At the EAM (force field) level, CoAg(11-20) surface in No. 187 (film thickness 5.3 Å) shows a γ_surf of 1.31 J/m2.